Simulation summary

Mg2CdS3 (magnesium cadmium sulfide) (space group Cmc21), temperature: 300 by self-consistent phonons (a learned potential corrected by r2SCAN+rVV10, on DFT's structure as the potential relaxed it when warm) -> lowest static frequency in the superlattice at 300 K by SCPH in a potential corrected to r2SCAN 44 cm⁻¹, static frequency of the softest mode that doubles the cell at 300 K by SCPH in a potential corrected to r2SCAN 45 cm⁻¹, static frequency of the lowest optical mode at Γ at 300 K by SCPH in a potential corrected to r2SCAN 57 cm⁻¹, anharmonicity σ at 300 K by SCPH in a potential corrected to r2SCAN+rVV10 0.237, volume at 300 K by SCPH in a potential corrected to r2SCAN 23.45 Å³ per atom, vibrational free energy at 300 K by SCPH in a potential corrected to r2SCAN -2.6 meV per atom
Ti5TaC6 (titanium tantalum carbide) (space group C2/m), temperature: 300 by self-consistent phonons (a learned potential corrected by r2SCAN, on DFT's structure as the potential relaxed it when warm) -> lowest static frequency in the superlattice at 300 K by SCPH in a potential corrected to r2SCAN 105 cm⁻¹, static frequency of the softest mode that doubles the cell at 300 K by SCPH in a potential corrected to r2SCAN 118 cm⁻¹, static frequency of the lowest optical mode at Γ at 300 K by SCPH in a potential corrected to r2SCAN 187 cm⁻¹, anharmonicity σ, with zero-point motion, at 300 K by SCPH in a potential corrected to r2SCAN 0.13, volume at 300 K by SCPH in a potential corrected to r2SCAN 10.41 Å³ per atom, vibrational free energy at 300 K by SCPH in a potential corrected to r2SCAN 64.8 meV per atom
β-Mn-type Al2Mo3C, temperature: 300 by self-consistent phonons (a learned potential corrected by r2SCAN, on DFT's structure as the potential relaxed it when warm) -> lowest static frequency in the superlattice at 300 K by SCPH in a potential corrected to r2SCAN -26 cm⁻¹, static frequency of the softest mode that doubles the cell at 300 K by SCPH in a potential corrected to r2SCAN 36 cm⁻¹, static frequency of the lowest optical mode at Γ at 300 K by SCPH in a potential corrected to r2SCAN -26 cm⁻¹, anharmonicity σ, with zero-point motion, at 300 K by SCPH in a potential corrected to r2SCAN 0.25, volume at 300 K by SCPH in a potential corrected to r2SCAN 13.55 Å³ per atom, vibrational free energy at 300 K by SCPH in a potential corrected to r2SCAN 13.5 meV per atom
Pd2Au3In3 (space group P-62m), temperature: 300 by self-consistent phonons (a learned potential corrected by r2SCAN+rVV10, on DFT's structure as the potential relaxed it when warm) -> lowest static frequency in the superlattice at 300 K by SCPH in a potential corrected to r2SCAN 16 cm⁻¹, static frequency of the softest mode that doubles the cell at 300 K by SCPH in a potential corrected to r2SCAN 16 cm⁻¹, static frequency of the lowest optical mode at Γ at 300 K by SCPH in a potential corrected to r2SCAN 31 cm⁻¹, anharmonicity σ, with zero-point motion, at 300 K by SCPH in a potential corrected to r2SCAN 0.32, volume at 300 K by SCPH in a potential corrected to r2SCAN 18.39 Å³ per atom, vibrational free energy at 300 K by SCPH in a potential corrected to r2SCAN -64.1 meV per atom